Simulation summary

Within GFN1-xTB (tight binding), In6N5As [P31m] (remark: without LO-TO splitting) is found to have a highest Γ-point phonon frequency of 433 cm-1.

Within MACE-MPA-0 (machine-learned potential), LiAlPb2O6 [P-31m] (remark: without LO-TO splitting) is found to have a highest Γ-point phonon frequency of 660 cm-1.